First-principles data

Formula & Case & Method & Remark & C_Q(¹⁷O) [MHz] & EFG asymmetry parameter η \\
\hline
InGaZnO$_4$ (amorphous, quench rate = 270 K/ps) & O atom (bonded to 2 In and 1 Zn; 2.78 Å from the defect) at an O vacancy holding one H (charge +1; as H on metal; the missing O was bonded to 1 In, 1 Ga and 2 Zn; nearest metals Ga at 1.9 Å, In at 2.2 Å, Zn at 2.3 Å, Zn at 2.5 Å and Zn at 3.6 Å) & DFT (r2SCAN) & such values missed their lab check; a learned potential made the glass; includes a lasting rearrangement of the glass & 5.41 & 0.19 \\